Zn₂V₃MnO₈ [R-3m], under biaxial strain of +1.5% in the (0001) plane, other dimensions fixed by r²SCAN (remark: doubtful: the cells may be in different spin or electronic states, so their differences needn't come from the stated change) => N(E) within ~0.4 eV of EF 0.346 states/eV per atom
Ca7Bi3O2 [I4/mmm], +0.8% biaxial strain in the (001) plane by GGA-PBEsol => N(E) within ~0.4 eV of EF 0.450 states/eV per atom, E_strained − E_unstrained 0.704 meV atom⁻¹, mean in-plane stress (negative in compression) 0.534 GPa